{"formula": "Sc4InGeC2", "sg": "P-6m2", "xc": "r2SCAN-L", "formation energy per atom [eV per atom]": -0.72}
{"formula": "tetragonal Ca₃BeN₂O", "sg": "P4/mmm", "xc": "TPSS", "remark": "doubtful: it includes the strain energy of another functional's geometry", "formation energy per atom [eV per atom]": -1.58}
{"formula": "chalcopyrite AgInSe₂", "sg": "I4̄2d", "xc": "MS-PBEl", "formation energy per atom [eV per atom]": -0.38, "experiment": "formation enthalpy -241.8 kJ/mol"}
{"formula": "tetragonal Ti₄PtAg", "sg": "P4/mmm", "xc": "PET-OMat-S (machine-learned potential)", "formation energy per atom [eV per atom]": -0.37}